First-principles data

When the reaction Hf(NEtMe)4 → C12H31HfN4* + H* (by C-H scission; Hf(NEtMe)4 = tetrakis(ethylmethylamido)hafnium) on NiAl(110) (clean surface) (0.92 nm² cell) is calculated with r²SCAN+rVV10 (remark: crowded by its periodic images), the atoms-in-molecules (AIM) charge of the reacting Ni atom at the transition state is -1.62 e, the atoms-in-molecules (AIM) charge of the reacting Al atom at the transition state is 1.68 e, the atoms-in-molecules (AIM) charge of the reacting C atom at the transition state is 0.60 e and the atoms-in-molecules (AIM) charge of the reacting H atom at the transition state is -0.20 e.